{"formula": "bilayer of MoSSe (Se-Mo-S from the bottom) on MoSSe (S-Mo-Se from the bottom) with its upper layer shifted 5/12 of the cell's long diagonal from AbA AbA stacking", "case": "at +4% biaxial strain, sites lettered from the bottom, anions in capitals, AbA BcB is at 1/3", "xc": "r2SCAN+rVV10", "remark": "not checked against measurements", "energy relative to AbA BcB stacking [meV per unit cell]": 9.17, "interlayer spacing between the facing atomic planes [Å]": 3.302, "electrostatic potential step (vacuum above minus below) [mV]": -31.4}
{"formula": "bilayer of H-MoSeTe (Se-Mo-Te from the bottom) on H-MoSeTe (Te-Mo-Se from the bottom) with its upper layer shifted 1/6 of the cell's long diagonal from AbA AbA stacking", "case": "sites lettered from the bottom, anions in capitals, AbA BcB is at 1/3", "xc": "r2SCAN+rVV10", "remark": "not checked against measurements", "energy relative to AbA BcB stacking [meV per unit cell]": 54.89, "interlayer spacing between the facing atomic planes [Å]": 3.558, "electrostatic potential step (vacuum above minus below) [mV]": -11.2}